{"formula": "NbNiCuAl", "sg": "F-43m", "xc": "r2SCAN meta-GGA", "electronic DOS in a window of about ±0.2 eV centered on the Fermi energy [states/eV per atom]": 0.531, "mean carrier speed at the Fermi energy [10⁵ m/s]": 3.951}
{"formula": "GaAl4As5", "sg": "I-4m2", "case": "(100) surface, 4.0 Å film", "xc": "HSE06 hybrid DFT", "calculated minimum direct band gap [eV]": 2.726}
{"formula": "HfMn8Al3", "sg": "P3m1", "case": "In substituting for Al (next to 3 Al, 1 Hf and 12 Mn), 1 out of 9", "xc": "r2SCAN meta-GGA", "remark": "doubtful: the cells may be in different spin or electronic states, so their differences needn't come from the stated change", "a-axis length [Å]": 5.168, "c lattice constant [Å]": 8.403, "⟨d⟩ from the doped site to its 16 NNs [Å]": 3.090, "volume change per atom [%]": 16.23}
{"formula": "alpha-nickel(II) molybdate", "case": "Nb substituting for Mo (site 1 of 2), 1 out of 4", "xc": "DFT (PBEsol)", "M_tot per cell [μ_B]": 7, "maximum local spin moment [μ_B]": 1.496}
{"formula": "NbFe2", "sg": "Fd-3m", "case": "Cu substituting for Fe, 1 out of 16", "xc": "r2SCAN meta-GGA", "remark": "doubtful", "M_tot per cell [μ_B]": 31.11}
{"formula": "ordered K0.5Rb1.5NaIrBr6", "sg": "Cm", "xc": "DFT (PBEsol)", "density [g/cm^3]": 4.292, "mean NN distance [Å]": 2.721, "a-axis length [Å]": 18.94, "cell length b [Å]": 7.307, "c lattice constant [Å]": 12.65, "conventional unit cell angle β [degrees]": 131.9}
{"formula": "ordered ScAs0.25Sb0.75", "sg": "Cmmm", "case": "neutral H interstitial, supercell size: 32 atoms", "xc": "r²SCAN+D3(BJ)-ATM", "remark": "doubtful: the average over energy may be far from the value at the Fermi level itself, and can even change the other way", "electronic DOS in a window of about ±0.4 eV centered on the Fermi energy [states/eV per atom]": 0.183}
{"formula": "4H-zinc monosulfide", "sg": "P6_3mc", "case": "Sc substituting for Zn (site 2 of 2), 1 out of 16", "xc": "r2SCAN meta-GGA", "energy of substitution [eV]": -0.5}
{"formula": "MoCoP", "sg": "Pnma", "case": "(100) surface, 8.6 Å film", "xc": "DFT (PBEsol)", "E_vac − EF [eV]": 5.0}
{"formula": "K2LaO6I", "sg": "Fm-3m", "xc": "DFT (PBEsol)", "ΔEf [eV per atom]": -1.8}
{"formula": "BaIrNiZn(11-20) slab", "sg": "R3m", "case": "film thickness 8.5 Å", "xc": "r²SCAN+rVV10", "E_vac − EF [eV]": 3.3}
{"formula": "In2Ga4Te5Se", "case": "neutral Se on the Te site (site 5 of 5) in a sheet, relative to the pure elements, supercell of 36 atoms", "xc": "DFT (PBEsol)", "E_f [eV]": -0.4}
{"formula": "CrTi2Te4(110) slab", "sg": "C2/m", "case": "film thickness 3.6 Å", "xc": "DFT (PBEsol)", "mean NN distance [Å]": 2.658, "slab thickness between the outermost nuclei [Å]": 2.950, "closest atom–atom distance [Å]": 2.639}
{"formula": "rhombohedral diantimony tritelluride", "sg": "R-3m", "case": "Hg substituting for Sb, 1 out of 14", "xc": "r²SCAN+rVV10", "energy of substitution [eV]": 0.3}
{"formula": "HfTiCu3(100) slab", "sg": "P4/nmm", "case": "film thickness 7.9 Å", "xc": "HSE06 hybrid DFT", "remark": "doubtful: the k-mesh, or the interpolation on it, may be too coarse", "E_vac − EF [eV]": 3.7}
{"formula": "Ga3BNP3", "sg": "Amm2", "case": "neutral P vacancy (next to 2 B), relative to the pure elements, supercell of 32 atoms", "xc": "PET-OMAD-S+D3(BJ) (machine-learned potential)", "E_f [eV]": 3.7}